DFT results

gas-phase dissociative electron attachment e⁻ + Ni(dmap)2 → Ni(dmap) + dmap⁻, dmap: 1-dimethylamino-2-propoxo; B2GP-PLYP-D3(BJ)//ωB97X-D3(BJ) (remark: not checked against measurements; spin-contaminated; an electronic state is unsure); thermochemical onset at 0 K 3.49 eV